First-principles data

Calculations on tetragonal ScTiFe2C (P4/mmm, No. 123) with PBEsol yield an E_f of -0.2 eV per atom.

With r²SCAN, we obtain for NaTaF6 (Fm-3m) a volume of 18 Å3/atom.

With SevenNet-l3i5 (machine-learned potential), we obtain for orthorhombic MoRu2Al6 (Fmmm, No. 69) (under biaxial strain of -0.5% in the (001) plane) a volume of 14 Å3/atom.

Calculations on cubic LaPd4Ag (F-43m, No. 216) with PBEsol yield a density of states within about 0.2 eV of the Fermi energy of 0.772 states/eV per atom, a Voigt–Reuss–Hill shear modulus of 48.74 GPa, a Young's modulus E in the Hill approximation of 130.8 GPa, an elastic constant C11 of 191.4 GPa, an elastic constant C12 of 111.8 GPa and an elastic constant C44 of 55.78 GPa.

With LDA, we obtain for UHg2 (P6/mmm) (+3.6% biaxial strain in the (0001) plane, other dimensions held) a density of states within about 0.2 eV of the Fermi energy of 1.884 states/eV per atom, a mean Fermi speed of 1.730 10⁵ m/s, a spin polarization ratio near the Fermi energy of 62.73 % and a maximum site-projected spin moment of 2.568 μ_B.

With HSE06, we obtain for monoclinic In4SiO8 (C2/m, No. 12) (at 4 GPa) a calculated energy band gap of 2.9 eV.

Calculations on tetragonal FeIr4In3 (P4/mmm, No. 123) (same cell size and shape as FeIr4Al3) with r²SCAN+SOC yield a density of states within about 0.2 eV of the Fermi energy of 0.437 states/eV per atom, a maximum site-projected spin moment of 3.242 μ_B and a maximum absolute site-resolved orbital moment m_orb of 0.035 μ_B.

Calculations on rhombohedral BaAl2ZrO6 (R32, No. 155) (at 12 GPa) with PBEsol yield a calculated Eg^dir of 3.059 eV.

With WC, we obtain for tetragonal Ba6ZnAu (I4/mmm, No. 139) (remark: doubtful: it includes the strain energy of another functional's geometry) an E_f of 0.0 eV per atom.

Calculations on cubic Cd4STe3 (P-43m, No. 215) with PBE0 yield a calculated Eg^dir of 1.990 eV.

With PBEsol, we obtain for Na2SiAsP (Ima2) a harmonic average of the effective mass of holes over crystal directions of 1.123 m_e.

With PBEsol, we obtain for monoclinic MnWCo3 (Cc, No. 9) (same cell size and shape as TaWCo3) a density of states within about 0.2 eV of the Fermi energy of 1.240 states/eV per atom, a spin polarization ratio near the Fermi energy of 25.37 % and a maximum site-projected spin moment of 2.829 μ_B.

With MACE-MPA-0 (machine-learned potential), we obtain for monoclinic Cu4Zn2SiGeS8 (C2, No. 5) (uniaxial strain ∥ [010]: +3%) an E_strained − E_unstrained of 2.731 meV/atom and a tension-positive uniaxial stress of 1.606 GPa.

With r²SCAN, we obtain for monoclinic CoAl2Sn2 (C2/m, No. 12) a theoretical density of 6.149 g/cm^3, an average nearest-neighbor distance ⟨dNN⟩ of 2.520 Å, a lattice parameter along the a axis of 9.095 Å, a b lattice parameter of 3.964 Å, a cell length c of 10.51 Å and a β angle of the conventional unit cell of 92.56 °.

With PET-OMAD-S (machine-learned potential), we obtain for monoclinic ZrTiAs2Se2 (C2/m, No. 12) a transverse wave speed cT in a polycrystalline solid of 3.073 km/s and an elastic Debye temperature θD of 381.5 K.

Calculations on trigonal Ge4SiC (P3m1, No. 156) (under biaxial strain of -2% in the (0001) plane) with r²SCAN yield a lattice parameter along the a axis of 3.648 Å, a cell length c of 9.326 Å, a theoretical density of 5.108 g/cm^3, an average nearest-neighbor distance ⟨dNN⟩ of 2.198 Å, a min. Ge–1NN distance of 2.010 Å and a longest center-to-vertex distance in the Ge coordination polyhedron of 2.409 Å.

With r²SCAN+SOC, we obtain for Sc3Hf2ZrRu3Ir3 (Imm2) (-2.25% biaxial strain in the (010) plane) a density of states within about 0.4 eV of the Fermi energy of 0.276 states/eV per atom.

With HSE06, we obtain for Y3Sc3AsS5 (Cm) an E_f of -2.0 eV per atom.

With rev-vdW-DF2, we obtain for Pb5GeO8 (P-1) (-2% biaxial strain in the (001) plane) (remark: doubtful) an electron band mass of 1.39 m_e.

Calculations on orthorhombic Ti4N3 (Cmmm, No. 65) with PBEsol yield an E_f of -1.8 eV per atom.

Calculations on tetragonal Ca6SnSiO2 (P4/mmm, No. 123) (ordering with P4/mmm symmetry, 33% of pairs unlike) with mBEEF yield a calculated energy band gap of 0.4 eV.

With PBEsol, we obtain for rhombohedral CoAg (R-3m, No. 166) (under biaxial strain of -0.8% in the (0001) plane) an E_strained − E_unstrained of 1.994 meV/atom and a mean in-plane stress (negative in compression) of -2.829 GPa.

Calculations on Y4Au2ZnGa (R-3m) with HSEsol yield a density of states within about 0.2 eV of the Fermi energy of 0.492 states/eV per atom.

Calculations on hexagonal AlSe2 (P63/mmc, No. 194) with r²SCAN+D3(BJ) yield a theoretical density of 4.874 g/cm^3, an average nearest-neighbor distance ⟨dNN⟩ of 2.563 Å, a lattice parameter along the a axis of 3.622 Å, a cell length c of 11.09 Å and a minimum nearest-neighbour distance for Al of 2.563 Å.